Mo₂Al (I4/mmm) by GGA-PBEsol => direction-averaged resistivity scaling figure of merit (ρ_0λ) 9.147 10⁻¹⁶ Ω m², ab-plane ρ × λ 9.960 10⁻¹⁶ Ω m², (ρλ)_c 7.863 10⁻¹⁶ Ω m², VRH Poisson's ratio 0.303, polycrystalline P-wave velocity 6.391 km/s, speed of sound (shear waves, polycrystal) 3.398 km/s
NiSiP₂ (P-4m2) by GGA-PBEsol => direction-averaged resistivity scaling figure of merit (ρ_0λ) 14.57 10⁻¹⁶ Ω m², ab-plane ρ × λ 13.26 10⁻¹⁶ Ω m², (ρλ)_c 18.16 10⁻¹⁶ Ω m², VRH Poisson's ratio 0.345, polycrystalline P-wave velocity 6.796 km/s, speed of sound (shear waves, polycrystal) 3.304 km/s
Ti₂GaSn (I-4m2) by GGA-PBEsol => direction-averaged resistivity scaling figure of merit (ρ_0λ) 14.31 10⁻¹⁶ Ω m², ab-plane ρ × λ 13.96 10⁻¹⁶ Ω m², (ρλ)_c 15.08 10⁻¹⁶ Ω m², VRH Poisson's ratio 0.262, polycrystalline P-wave velocity 5.533 km/s, speed of sound (shear waves, polycrystal) 3.144 km/s
NbWMo₂ (P4/mmm) by GGA-PBEsol => direction-averaged resistivity scaling figure of merit (ρ_0λ) 7.403 10⁻¹⁶ Ω m², ab-plane ρ × λ 7.360 10⁻¹⁶ Ω m², (ρλ)_c 7.491 10⁻¹⁶ Ω m², VRH Poisson's ratio 0.306, polycrystalline P-wave velocity 5.901 km/s, speed of sound (shear waves, polycrystal) 3.121 km/s
Au₂PtIn (I4/mmm) by GGA-PBEsol => direction-averaged resistivity scaling figure of merit (ρ_0λ) 9.647 10⁻¹⁶ Ω m², ab-plane ρ × λ 9.936 10⁻¹⁶ Ω m², VRH Poisson's ratio 0.425, polycrystalline P-wave velocity 3.440 km/s, speed of sound (shear waves, polycrystal) 1.239 km/s, θ_D from the mean sound velocity 162.3 K
W₂RuPt (I4/mmm) by GGA-PBEsol => direction-averaged resistivity scaling figure of merit (ρ_0λ) 9.139 10⁻¹⁶ Ω m², ab-plane ρ × λ 8.414 10⁻¹⁶ Ω m², (ρλ)_c 11.04 10⁻¹⁶ Ω m², VRH Poisson's ratio 0.273, polycrystalline P-wave velocity 5.531 km/s, speed of sound (shear waves, polycrystal) 3.090 km/s
WPt₂Ni (I4/mmm), in the TaPt₂Ni lattice by GGA-PBEsol => direction-averaged resistivity scaling figure of merit (ρ_0λ) 11.85 10⁻¹⁶ Ω m², ab-plane ρ × λ 10.07 10⁻¹⁶ Ω m², (ρλ)_c 18.30 10⁻¹⁶ Ω m²
ScNbC₂ (R-3m) by GGA-PBEsol => direction-averaged resistivity scaling figure of merit (ρ_0λ) 26.75 10⁻¹⁶ Ω m², ab-plane ρ × λ 26.22 10⁻¹⁶ Ω m², (ρλ)_c 27.88 10⁻¹⁶ Ω m², VRH Poisson's ratio 0.209, polycrystalline P-wave velocity 8.956 km/s, speed of sound (shear waves, polycrystal) 5.431 km/s
ZrHfRu (I4mm) by GGA-PBEsol => direction-averaged resistivity scaling figure of merit (ρ_0λ) 9.571 10⁻¹⁶ Ω m², ab-plane ρ × λ 7.756 10⁻¹⁶ Ω m², (ρλ)_c 17.99 10⁻¹⁶ Ω m², VRH Poisson's ratio 0.302, polycrystalline P-wave velocity 4.710 km/s, speed of sound (shear waves, polycrystal) 2.509 km/s
MgScZnSn (F-43m) by GGA-PBEsol => direction-averaged resistivity scaling figure of merit (ρ_0λ) 9.291 10⁻¹⁶ Ω m²
Hf₂GaC (R-3m) by GGA-PBEsol => direction-averaged resistivity scaling figure of merit (ρ_0λ) 16.54 10⁻¹⁶ Ω m², ab-plane ρ × λ 12.78 10⁻¹⁶ Ω m², (ρλ)_c 40.34 10⁻¹⁶ Ω m², VRH Poisson's ratio 0.229, polycrystalline P-wave velocity 4.909 km/s, speed of sound (shear waves, polycrystal) 2.910 km/s
Y₃Zn (P4/mmm) by GGA-PBEsol => direction-averaged resistivity scaling figure of merit (ρ_0λ) 16.93 10⁻¹⁶ Ω m², ab-plane ρ × λ 14.59 10⁻¹⁶ Ω m², (ρλ)_c 24.95 10⁻¹⁶ Ω m², VRH Poisson's ratio 0.243, polycrystalline P-wave velocity 4.149 km/s, speed of sound (shear waves, polycrystal) 2.419 km/s
TiIr₂Ga (I4/mmm) by GGA-PBEsol => direction-averaged resistivity scaling figure of merit (ρ_0λ) 14.06 10⁻¹⁶ Ω m², ab-plane ρ × λ 64.62 10⁻¹⁶ Ω m², (ρλ)_c 5.482 10⁻¹⁶ Ω m², VRH Poisson's ratio 0.307, polycrystalline P-wave velocity 5.246 km/s, speed of sound (shear waves, polycrystal) 2.770 km/s
TiTaC (R3m) by GGA-PBEsol => direction-averaged resistivity scaling figure of merit (ρ_0λ) 10.09 10⁻¹⁶ Ω m², ab-plane ρ × λ 11.70 10⁻¹⁶ Ω m², (ρλ)_c 7.909 10⁻¹⁶ Ω m², VRH Poisson's ratio 0.394
PdRh2 (I4/mmm) by GGA-PBEsol => direction-averaged resistivity scaling figure of merit (ρ_0λ) 3.934 10⁻¹⁶ Ω m², ab-plane ρ × λ 3.651 10⁻¹⁶ Ω m², (ρλ)_c 4.658 10⁻¹⁶ Ω m², VRH Poisson's ratio 0.300, polycrystalline P-wave velocity 5.783 km/s, speed of sound (shear waves, polycrystal) 3.091 km/s
Ti2GaN (R3m) by GGA-PBEsol => direction-averaged resistivity scaling figure of merit (ρ_0λ) 15.06 10⁻¹⁶ Ω m², ab-plane ρ × λ 13.41 10⁻¹⁶ Ω m², (ρλ)_c 19.98 10⁻¹⁶ Ω m², VRH Poisson's ratio 0.218, polycrystalline P-wave velocity 7.455 km/s, speed of sound (shear waves, polycrystal) 4.475 km/s